formula & symmetry & system & functional & remark & result \\
\hline
tetragonal PtRh$_2$Ru & P4/mmm & - & MACE-MPA-0 (machine-learned potential) & - & bulk modulus B 291 GPa \\
In2GaP3 & P3m1 & -0.75% biaxial strain in the (0001) plane & DD-RSH-CAM & - & computed energy band gap 1.32 eV \\
tetragonal ordered PtGa$_{0.25}$Al$_{0.75}$ & P4/mmm & - & DFT (PBEsol) & - & electronic DOS in a window of about ±0.2 eV centered on the Fermi energy 0.346 states/eV per atom \\
cubic ZrSi$_5$N$_8$ & F$\bar{4}$3m & - & DFT (r2SCAN) & - & electron band mass 0.51 m_e \\
trigonal Zn$_2$Ba$_2$O$_2$SeTe & P3m1 & - & PET-OMat-S (machine-learned potential) & - & volume per atom 25.4 A^3/atom \\
half-Heusler MgLiP & F$\bar{4}$3m & - & DFT (PBEsol) & - & volume per atom 17.7 A^3/atom \\
tetragonal GaAuPd$_4$P & P4/mmm & - & DFT (PBEsol) & - & E$_{form}$ -0.51 eV per atom \\
tetragonal Al$_6$Pt$_4$RhRu & I4/mmm & - & hybrid DFT (HSE06) & - & lowest q = 0 optical phonon frequency ν$_{opt}$ (minus sign if imaginary) 53.80 cm⁻¹ \\
orthorhombic Hg$_4$SSe$_2$Te & Cmmm & - & LDA+U+SOC & - & computed energy band gap 0.00 eV \\
hexagonal Ir$_2$B$_3$ & P6$_3$/mmc & - & hybrid DFT (HSE06) & - & E$_{form}$ -0.19 eV per atom \\
rhombohedral Mo$_2$Ta$_2$Nb$_3$ & R$\bar{3}$m & - & DFT (PBEsol) & - & bulk resistivity at room temperature 12.9 μΩ-cm \\
monoclinic InTlCl$_2$F$_4$ & C2/m & - & hybrid DFT (HSE06) & - & computed smallest valence-to-conduction band gap at the same k-point 2.629 eV \\
TaNbRu4Pt2 & I4/mmm & - & DFT (r2SCAN) & - & lowest q = 0 optical phonon frequency ν$_{opt}$ (minus sign if imaginary) 80.22 cm⁻¹ \\
tetragonal ordered CaS$_{0.75}$Se$_{0.25}$ & P4/mmm & - & DFT (PBEsol) & without LO-TO splitting & highest Γ-point phonon frequency 279 cm⁻¹ \\
rhombohedral ZrLa$_2$CaO$_6$ & R$\bar{3}$ & - & SG4 & - & directionally averaged hole effective mass (harmonic mean) 1.954 m_e; G$_{VRH}$ 56.49 GPa; isotropic Young's modulus in the Voigt–Reuss–Hill (VRH) scheme 142.4 GPa; elastic modulus C$_{11}$ 220.7 GPa; elastic modulus C$_{12}$ 98.24 GPa \\
MgZn4SSe4 & I-4m2 & -1% uniaxial strain along [001] & DFT (r2SCAN) & - & energy relative to the unstrained structure 0.339 meV atom⁻¹; σ$_{uniaxial}$ (tensile > 0) -0.472 GPa \\